Simulation summary

LuNbO4 (lutetium niobate) (Cmc21, no. 36) was studied in r²SCAN+D3(BJ)-ATM (remark: doubtful: it includes the strain energy of another functional's geometry), where its ΔH_f equals -3.32 eV per atom.

SrSnS2 (P4/mmm) was studied in DFT-r2SCAN, where its ΔH_f equals -1.45 eV per atom.

Li2CdCl2Br2 (Cmmm, no. 65) was studied in DFT-PBEsol, where its ΔH_f equals -1.47 eV per atom.

NiCu3 (Pm-3m) was studied in MACE-MPA-0 (machine-learned potential), where its ΔH_f equals 0.01 eV per atom.

Within PBEsol+D3, CaMgSb (I4/mmm, no. 139) is found to have a ΔH_f of -0.79 eV per atom.

Within SevenNet-0 (machine-learned potential), Ba2ZnSbO6 (Fm-3m, no. 225) is found to have a ΔH_f of -1.98 eV per atom.

HfSnS2Se2 (P-3m1, no. 164) was studied in rev-vdW-DF2, where its ΔH_f equals -0.93 eV per atom.

Sr2SeH2 (I4/mmm) was studied in BEEF-vdW, where its ΔH_f equals -1.15 eV per atom.